RbAmCO₅ in P6₃/mmc, V_O⁰ (4-fold site), 48-atom cell; DFT-PBEsol; mean outward relaxation of the nearest neighbours around the defect: 0.067 Å; greatest distance moved by any host atom: 0.162 Å
Co₈Ge₅Si₃ in R3, Pd_Co (site 4 of 4), 1 in 16; DFT (LDA) (remark: doubtful: it includes the strain energy of another functional's geometry); substitutional energy: 0.5 eV
Nb5W4Mo in P4/mmm; DFT-PBEsol; bulk modulus B: 246 GPa
Sc₅GeSe₂S₃ in C2/m; PET-OMAD-S (machine-learned potential); shear modulus (VRH average): 47.95 GPa; Hill-averaged Young's modulus: 118.1 GPa; highest zone-center phonon frequency of the computed cell: 297.7 cm⁻¹; ΔE_mix vs. C2/m Sc₅GeSe₅ and C2/m Sc₅GeS₅: 11.97 meV/atom; polycrystalline Poisson's ratio ν (Hill average): 0.231; longitudinal acoustic velocity (polycrystalline average): 5.741 km s⁻¹
Sc₂Cu₄Ga₃Al in P4̄m2, Zn_Cu (site 1 of 3), 1 in 16; DFT-HSE06; mean density of states in a window of roughly ±0.4 eV centred on E_F: 0.397 states/eV per atom
TiNb₅Co₁₆Al₂ in Fmmm; DFT-PBEsol; crystal density: 8.823 g/cc; average nearest-neighbor distance: 2.496 Å; unit-cell parameter a: 6.992 Å; cell length b: 7.296 Å; lattice constant c: 22.27 Å; mean bond length at the Ti site for 12-fold coordination: 2.524 Å
TaNbSi2P2 in P4mm; DFT-PBEsol; calculated band-gap energy: 0.0 eV
TaRuSi in P2₁/m; DFT-r2SCAN; average volume per atom: 15 Å³ per atom